Computed values

clean TiN(100), reaction RuCpEt(CO)2 → Ru(C5H5)Et(CO)* + CO* (RuCpEt(CO)2 = dicarbonyl(cyclopentadienyl)(ethyl)ruthenium) at a full inhibitor layer of acetic acid (bound by AcOH → C2H3O2* + ½ H2; 5.6 per nm²), 1.78 nm² periodic slab model / optB88-vdW//r2SCAN+rVV10 (remark: not checked against measurements; an unconfirmed saddle) / transition-state energy (relative to the separated reactants): 1.70 eV / activation barrier (from the adsorbed state): 2.29 eV / shift of the transition-state energy by the inhibitor (inhibited less uninhibited surface, each at its best site): 2.20 eV
amorphous HfO2 with 6.7 OH per nm², reaction HfCp(NMe2)3 → HfCp(NMe2)3* (between the inhibitors; HfCp(NMe2)3 = (cyclopentadienyl)tris(dimethylamido)hafnium) at a full inhibitor layer of 1,3-dimethylimidazol-2-ylidene (bound by IMe + H* → C5H9N2*; 0.8 per nm²), 1.19 nm² cell, gas at 10 Pa / transition-state theory on optB88-vdW//r2SCAN+rVV10 (remark: not checked against measurements; from a constrained structure, not a true saddle; one patch of a glass that a learned potential made; the product can fall back, so it assumes a further step that takes 1 s; the top may be a constrained point on the way into the layer; with estimated vibrations) / log10 of the net rate per site in s⁻¹, ignoring competing reactions (150 °C): 2.8 / log10 of the net rate per site in s⁻¹, ignoring competing reactions (250 °C): -1.3 / log10 of the net rate per site in s⁻¹, ignoring competing reactions (350 °C): -4.2
clean (100) surface of copper, tricarbonyl(trimethylenemethane)ruthenium adsorbed, supercell area 1.01 nm², p_gas = 10 Pa / transition-state theory on r2SCAN+rVV10 (remark: the adsorbed molecule has a nearly broken bond) / log10 of the equilibrium fractional coverage by the intact molecule, ignoring reactions (250 °C): 0.0
clean (110) surface of tungsten, reaction Mo(CO)6 → Mo(CO)5* + CO* at a full inhibitor layer of aniline (bound by aniline → C6H6N* + ½ H2; 2.7 per nm²), supercell area 1.48 nm², p_gas = 10 Pa / transition-state theory on rev-vdW-DF2//r2SCAN+rVV10 (remark: not checked against measurements; from a constrained structure, not a true saddle; the top may be a constrained point on the way into the layer; with estimated vibrations) / Arrhenius activation energy of the reaction from the adsorbed state (250 °C): 0.50 eV / log10 of the rate constant of the reaction from the adsorbed state in s⁻¹ (250 °C): 5.2 / log10 of the reverse rate constant in s⁻¹ (250 °C): -4.3 / log10 of the reaction probability per collision (250 °C): -7.5
methylated amorphous SiO2 (a model of SiOCH), with 2.8 Si-CH3 and 1.4 OH per nm², carrying the product of O-H* + Mo(MeCp)(CO)2(NO) → O-Mo(CO)2(NO)* + MeCpH, reaction Mo(CO)2(NO)* + H2 → MoH(CO)2(NO)* + H* (with that H on an atom that held the fragment), 1.45 nm² periodic slab model / r2SCAN+rVV10 (remark: not checked against measurements; one patch of a glass that a learned potential made; the slab may have a lower form) / activation barrier (from the adsorbed state): 0.89 eV / transition-state energy (relative to the separated reactants): 0.84 eV / reaction energy (from the separated reactants to the adsorbed products): 0.67 eV
Ru(0001), with a quarter layer of O in hcp hollows (2×2), reaction HfCp(NMe2)3 → Hf(NMe2)3* + C5H5* (HfCp(NMe2)3 = (cyclopentadienyl)tris(dimethylamido)hafnium), 1.01 nm² cell / optB88-vdW//r2SCAN+rVV10 (remark: not checked against measurements) / reaction energy (from the separated reactants to the adsorbed products, with the surface annealed): -2.62 eV